DFT-PBEsol run on cubic barium chloride [Fm-3m], (111) surface plane, 17.1 Å slab finished: theoretical band gap = 5.49 eV
HSEsol run on ReO3-type tungsten(VI) oxide finished: theoretical widest gap near the Fermi level = 1.605 eV, theoretical gap between filled and empty levels = 1.605 eV [experimental value: WO3 (phase not stated): band gap 2.7 eV (indirect, approximate)]
WC run on β-GaAlO3 [C2/m], (100) surface plane, 5.9 Å slab finished: electron affinity = 4.16 eV
DFT-r2SCAN run on rhombohedral bismuth [R-3m], (0001) surface plane, 11.6 Å slab (remark: doubtful) finished: work function = 4.14 eV [experimental value: Bi (R-3m): work function 4.22 eV (photoelectric)]
DFT-PBE run on monoclinic Ru2GaP [P21], (100) surface plane, 9.5 Å slab finished: work function = 4.53 eV
PBE+D3(BJ) run on rhombohedral Cd2AsBr [R3m] finished: lattice constant a = 4.478 Å, lattice constant c = 21.31 Å, density = 5.110 g/cm³, mean distance to the nearest neighbour = 2.643 Å, mean spacing of the layers = 7.104 Å
DFT-r2SCAN run on trigonal InAlAs2 [P-3m1], (10-10) surface plane, 6.7 Å slab finished: mean distance to the nearest neighbour = 2.653 Å, distance between the film's outermost nuclei = 5.545 Å, shortest distance between two atoms = 2.586 Å
DFT-HSE06 run on chalcopyrite beryllium silicon nitride finished: theoretical band gap = 4.84 eV
DFT-PBE run on α-CdSO4 [Pmn21], (100) surface, 13.0 Å film finished: theoretical band gap = 2.92 eV
GFN1-xTB (tight binding) run on cubic Pb4Te3Se [Pm-3m] (remark: doubtful: the cell and its end members may not have kept one structure) finished: energy of mixing from PbTe and PbSe in the Fm-3m structure = 26.61 meV/atom
DFT-PBE run on orthorhombic chromium monoboride finished: density of states within about 0.4 eV of the Fermi level = 0.669 states/eV per atom
DFT-PBE run on TaWO4 [Cmmm], Cl substituting for O (next to 1 Ta and 2 W), 12.5% Cl (remark: doubtful: the cells may differ in a second way, such as a distortion that only some of them made, so their differences needn't come from the stated change) finished: density of states within about 0.4 eV of the Fermi level = 0.361 states/eV per atom
DFT-PBE run on triclinic TeSe5 [P1] (remark: doubtful: it relaxed to a cell whose proportions differ from the given one's by over 8%) finished: volume = 30.2 Å³ per atom
DFT-PBEsol run on trigonal TaMoN2 [P-3m1] finished: lattice constant a = 2.869 Å, lattice constant c = 5.734 Å, density = 12.39 g/cm³, mean distance to the nearest neighbour = 2.186 Å, shortest distance between two atoms = 2.182 Å
DFT-PBE run on rhombohedral Ga5PAs4 [R3m] finished: volume = 23.1 Å³ per atom
r²SCAN+D3(BJ) run on monoclinic WMo3S2Se6 [Cm], neutral Mo vacancy defect (site 3 of 3), supercell size: 24 atoms finished: mean outward shift of the defect site's first shell of neighbours = 0.016 Å, largest shift of a host atom = 0.519 Å
HSE06@PBE run on orthorhombic magnesium orthostannate [Pbam], (010) surface plane, 14.7 Å slab finished: theoretical band gap = 4.68 eV
DFT-PBEsol run on trigonal Mg2ZnO3 [P-3m1], N replacing O (next to 1 Mg and 4 Zn), 4.17% N doping finished: net spin moment of the cell = 1 μB, largest spin moment on one atom = 0.386 μB
DFT-PBEsol run on cubic CsKTl2F6 [F-43m] (remark: doubtful: it includes the strain energy of another functional's geometry) finished: energy of mixing from CsTlF3 and KTlF3 in the Fm-3m structure = 0.132 meV/atom
DFT (LDA) run on orthorhombic NbMoS4 [Pmmn] (remark: doubtful) finished: density of states within about 0.4 eV of the Fermi level = 0.449 states/eV per atom
DFT-PBE run on CdSb-type zinc monoarsenide, (010) surface plane, 3.7 Å slab finished: theoretical smallest direct gap = 1.367 eV
PW91 run on orthorhombic Ta2WSi6 [C222] (remark: doubtful: it includes the strain energy of another functional's geometry) finished: formation energy = -0.35 eV per atom
DFT-r2SCAN run on trigonal Mg2SnS3 [P-3m1], (10-10) surface plane, 6.6 Å slab finished: ionization potential = 6.01 eV
HSE06@PBE run on rhombohedral Zn2SSe [R3m], (11-20) surface plane, 3.9 Å slab finished: theoretical smallest direct gap = 3.699 eV